{"formula": "trigonal zinc monoxide (ZnO)", "sg": "P3m1, trigonal", "case": "(0001) in-plane biaxial strain of -1.2%", "lab value": "unstrained ZnO (wurtzite, P63mc): band gap 3.2 eV", "xc": "LDA", "calculated direct gap E_g,dir [eV]": 0.611}
{"formula": "tetragonal CuPt5Mg2", "sg": "I4/mmm, tetragonal", "xc": "PBEsol", "enthalpy of formation [eV per atom]": -0.55}
{"formula": "tetragonal HgTl2SiSe4", "sg": "I-42m, tetragonal", "case": "at a pressure of 2 GPa", "xc": "LDA", "volume [Å³ per atom]": 23.8}
{"formula": "rhombohedral ordered Ga0.8Al0.2As", "sg": "R3m, rhombohedral", "case": "lattice parameters set to Ga4AlP5 values", "lab value": "Ga0.8Al0.2As (alloy, F-43m): band gap 1.76 eV (film, low temperature, -400 mV bias, photocurrent onset)", "xc": "DD-r2SCANH", "calculated direct gap E_g,dir [eV]": 2.425}
{"formula": "hexagonal Au5Mn", "sg": "P-62m, hexagonal", "case": "[0001]–[1-100] shear strain: +6.75%", "xc": "r2SCAN+rVV10", "density of states within about 0.2 eV of the Fermi energy [states/eV per atom]": 0.333, "spin polarization ratio near the Fermi energy [%]": -19.78, "highest spin moment of any atom [μ_B]": 4.394, "E(ε) − E(0) [meV/atom]": 6.862, "shear component of the stress tensor [GPa]": 1.883}
{"formula": "monoclinic Rb2TeBrCl5", "sg": "Cm, monoclinic", "xc": "r2SCAN", "remark": "doubtful", "effective mass of electrons [m0]": 0.61}
{"formula": "trigonal W3Ta2TiN6", "sg": "P3m1, trigonal", "xc": "PBEsol", "density of states within about 0.4 eV of the Fermi energy [states/eV per atom]": 0.374, "polycrystalline shear modulus in the Voigt-Reuss-Hill approximation [GPa]": 199.6, "VRH Young's modulus [GPa]": 506.6, "elastic tensor component C11 [GPa]": 653.5, "elastic tensor component C12 [GPa]": 184.4, "elastic tensor component C13 [GPa]": 220.9}
{"formula": "monoclinic AlZnNi3Ca", "sg": "P2/m, monoclinic", "case": "under uniaxial strain of -1.5% in the [100] direction", "xc": "PBEsol+DMFT", "largest paramagnetic-state d-shell local moment at long times [μ_B]": 0.081, "maximum instantaneous local moment of a d shell [μ_B]": 0.962, "mass enhancement m*/m": 1.280}